{"compound": "V6BC3", "space_group": "Amm2", "method": "DFT-LDA", "formation enthalpy [eV atom⁻¹]": -0.57}
{"compound": "hexagonal ReZrS₂Se₂", "space_group": "P6̄m2", "method": "PET-OMat-S (machine-learned potential)", "remark": "doubtful: it includes the strain energy of another functional's geometry", "formation enthalpy [eV atom⁻¹]": -0.65}
{"compound": "GaAlSb2", "space_group": "R3m", "system": "+2.25% shear strain between [1-100] and [11-20]", "method": "CHGNet 0.3.0+D3(BJ) (machine-learned potential)", "energy relative to the unstrained structure [meV/atom]": 0.254, "shear stress [GPa]": 0.112}
{"compound": "monoclinic MnCdTe₂", "space_group": "Cm", "system": "uniaxial [100] strain of +1.5%", "method": "DFT (PBEsol)", "unit-cell parameter a [Å]": 7.789, "b [Å]": 4.472, "lattice parameter c [Å]": 7.723, "calculated density [g/cc]": 5.555, "average nearest-neighbor distance ⟨dNN⟩ [Å]": 2.702, "min. Mn–1NN distance [Å]": 2.671}
{"compound": "CuInAg", "space_group": "I4mm", "method": "rev-vdW-DF2", "theoretical energy gap [eV]": 0.00}
{"compound": "Hf2ZrTiN4", "space_group": "Cm", "system": "+3% biaxial strain in the (010) plane", "method": "DFT (PBEsol)", "DOS within ~0.2 eV of EF [states/eV per atom]": 0.356, "avg. in-plane stress (+ = tension) [GPa]": 14.80}
{"compound": "NbS₂ (niobium disulfide)", "system": "2D sheet, in the unit cell of NbSe₂", "method": "r2SCAN meta-GGA", "vacuum work function [eV]": 6.29}
{"compound": "hexagonal Ga₂Cu₄O₇", "space_group": "P6₃/mmc", "method": "PBE+U", "net spin moment [μB/atom]": 0.30}
{"compound": "tetragonal NiF₂ (nickel fluoride)", "space_group": "P4₂/mnm", "system": "in the unit cell of MnF₂", "method": "HSE03", "theoretical lowest direct band-gap energy E_dir [eV]": 5.464, "highest spin magnetic moment among all atomic sites [μ_B]": 1.823, "experiment": "unstrained NiF2 (rutile, P42/mnm): ordered moment = 2 μB (for Ni)"}
{"compound": "WSSe", "system": "sheet, -0.75% biaxial strain in its plane", "method": "DFT (PBEsol)", "remark": "doubtful", "EA [eV]": 4.02}
{"compound": "rhombohedral AgNi", "space_group": "R3̄m", "method": "DFT-LDA", "C12 [GPa]": 146.1, "C13 [GPa]": 116.4, "C33 [GPa]": 305.9, "C44 [GPa]": 57.11, "highest spin magnetic moment among all atomic sites [μ_B]": 0.144, "isotropic Poisson ratio (VRH)": 0.339}
{"compound": "beta-silver telluride", "space_group": "P2₁/c", "system": "under biaxial strain of +1.6% in the (010) plane", "method": "r2SCAN meta-GGA", "remark": "doubtful", "DOS within ~0.4 eV of EF [states/eV per atom]": 0.043}